MACE-MPA-0 (machine-learned potential) run on Zr₄NiSi₄ (C2/m), neutral V_Si center (10-fold site), 27-atom supercell, referenced to the pure elements finished: formation energy = 3.03 eV
GGA-PBEsol run on Ga₂NP (P-4m2), neutral V_P center, 32-atom supercell, referenced to the pure elements finished: formation energy = 2.24 eV
r²SCAN run on ZrSi₂C₃ (Pmm2), neutral Hᵢ center, 24-atom supercell, referenced to the pure elements finished: formation energy = 0.66 eV
PET-MAD-S 1.6 (machine-learned potential) run on Au₃Cu₅ (Cmmm), neutral Cu_Au center (next to 4 Au and 8 Cu), 32-atom host supercell, Cu-rich regime finished: formation energy = 0.04 eV
GGA-PBEsol run on Ta₆Nb₂CN₃ (P2/m), neutral V_Ta center (site 1 of 3), 24-atom supercell, referenced to the pure elements finished: formation energy = 4.48 eV
LDA run on PuOsB₄ (Cmmm), neutral V_Pu center, 24-atom supercell, referenced to the pure elements (remark: not the ground state; doubtful: it includes the strain energy of another functional's geometry) finished: formation energy = 4.70 eV
r²SCAN run on Mg3GaAlN4 (Cc), neutral Ga vacancy, 36-atom cell, from the pure elements finished: formation energy = 5.47 eV
PET-MAD-S 1.6 (machine-learned potential) run on Ti₂S₃ (P-31c), neutral V_Ti center (site 3 of 3), 40-atom host supercell, Ti-rich regime finished: formation energy = 3.73 eV
PET-OMat-S (machine-learned potential) run on Mg2RhAl3 (P63/mmc), neutral Mg-on-Rh antisite, 36-atom cell, from the pure elements finished: formation energy = 3.13 eV
GGA-PBEsol run on MnRhPt₆ (I4/mmm), neutral Rh_Pt center (site 2 of 2), 32-atom supercell, referenced to the pure elements finished: formation energy = 0.12 eV
rVV10 run on In₅Ga₃Te₄Se₄ (Cm), neutral V_In center (site 5 of 5), 48-atom supercell, referenced to the pure elements (remark: doubtful: this method may have relaxed the cell to another structure than the given one) finished: formation energy = 2.70 eV
r²SCAN run on In₆AsSb₅ (P4mm), neutral As_Sb center (site 2 of 5), 24-atom supercell, referenced to the pure elements (remark: doubtful: it includes the strain energy of another functional's geometry) finished: formation energy = -0.05 eV
rVV10 run on Sb₃Se₂ (R-3m), neutral V_Sb center (3-fold site), 35-atom host supercell, Sb-rich regime finished: formation energy = 0.64 eV
r²SCAN run on Y7Pt3 (P63mc), neutral H interstitial, 40-atom cell, Pt-rich (remark: doubtful: the cells may differ in a second way, such as a distortion that only some of them made, so their differences needn't come from the stated change) finished: formation energy = -1.24 eV
r²SCAN run on GaAl₂As₂Sb (Imm2), neutral Al_Sb center, 30-atom supercell, referenced to the pure elements finished: formation energy = 2.56 eV
SevenNet-0 (machine-learned potential) run on SrPtAl₂ (R-3m), neutral Bᵢ center, 32-atom supercell, referenced to the pure elements finished: formation energy = 1.06 eV
GGA-PBEsol run on Cd₂Zn₂S₃Se (P2), neutral V_Zn center (next to 4 S), 32-atom supercell, referenced to the pure elements (remark: doubtful) finished: formation energy = 3.78 eV
r²SCAN run on Zr₂TaSnSe₈, neutral Ta_Zr center (site 1 of 2) in a sheet, 36-atom supercell, referenced to the pure elements finished: formation energy = 1.92 eV
MACE-MPA-0 (machine-learned potential) run on Ba3SrAu4 (Im-3m), neutral Ba vacancy, 32-atom cell, from the pure elements finished: formation energy = 1.42 eV
r2SCAN+D3(BJ) run on MgCdZn₂O₄ (P-42m), neutral Cd_Zn center, 32-atom supercell, referenced to the pure elements finished: formation energy = 0.96 eV
SevenNet-l3i5 (machine-learned potential) run on Ga₄AlP₃As₂ (Cm), neutral Al_As center (next to 2 Al and 2 Ga), 30-atom supercell, referenced to the pure elements finished: formation energy = 2.38 eV
MS-B86bl run on La₂O (P4/mmm), neutral Hᵢ center, 24-atom host supercell, La-rich regime (remark: doubtful: it includes the strain energy of another functional's geometry) finished: formation energy = -0.58 eV
GGA-PBEsol run on Ca₂Pd₄CuAs₃ (P-4m2), neutral V_Pd center (site 1 of 3), 30-atom supercell, referenced to the pure elements finished: formation energy = 1.10 eV
SOGGA run on TaWMoP₃ (Pmm2), neutral W_Ta center (site 1 of 2), 48-atom supercell, referenced to the pure elements (remark: doubtful: it includes the strain energy of another functional's geometry) finished: formation energy = 1.18 eV